[SevenNet-l3i5 (machine-learned potential)] triclinic Ge3PbSn2Te6 in P1, triclinic: cell volume per atom = 31 Å^3/atom
[r2SCAN] trigonal K3Lu3S5Se in P31m, trigonal: cell volume per atom = 26 Å^3/atom